HSE06 predicts that GaSbO$_{4}$ [P$\bar{4}$2$_{1}$m] has a theoretical smallest direct gap of 3.02 eV.

r2SCAN gives BiAsO$_{4}$ [P4/nbm] a net magnetic moment μ of 0.00 μB per atom.

When CdAs2 (tetragonal, I4122) is measured, the density is 5.64 g/cm³. HSE06+D3 gives CdAs$_{2}$ [Pna2$_{1}$] a theoretical smallest direct gap of 1.75 eV and a density of 5.53 g/cm3.

perturbation theory (r²SCAN) predicts that Ba$_{2}$MgCdTe$_{4}$ [Pmc2$_{1}$] (temperature: 300, bands: hse06, carriers: electrons, doping: 19) has an optical dielectric constant (AMSET input) of 6.2.

r²SCAN+U gives Cs2NiF6 [Fm-3m] a net magnetic moment μ of 0.00 μB per atom.

r²SCAN+rVV10 predicts that Ca$_{2}$AsCl [R$\bar{3}$m] has a formation energy from the elements of -1.95 eV atom⁻¹.

an optimally tuned hybrid with spin-orbit coupling gives Lu$_{2}$HgO$_{2}$Br$_{4}$ [C2/m] a theoretical VBM–CBM gap of 4.87 eV.

r2SCAN gives double perovskite Ca$_{2}$AlTaO$_{6}$ a net magnetic moment μ of 0.00 μB per atom.

HSE06 gives InAsO$_{4}$ [I$\bar{4}$] an atomic volume of 19.8 Å^3/atom.

r2SCAN predicts that CaMgSi [F-43m] has a density of 2.01 g/cm3, an energy above the convex hull of competing phases of 91 meV atom⁻¹ and a cohesion energy of 3.23 eV atom⁻¹.

PBEsol gives YTh$_{3}$C$_{2}$ [R3m] (wavelength: 633, thickness: 10) a minimum plasma energy over polarizations of 1.91 eV, a ratio of the two largest principal plasma energies (smaller/larger) of 1, a reflectivity R(λ = 633 nm) of 58 %, a LSPR quality factor −ε′/ε″ (λ = 633 nm) of 0.33, a CIELAB L* of 78 and a colour coordinate a* of 1.

HSE06 predicts that stannite-type CuZn$_{2}$GaSe$_{4}$ has a net magnetic moment μ of 0.00 μB per atom.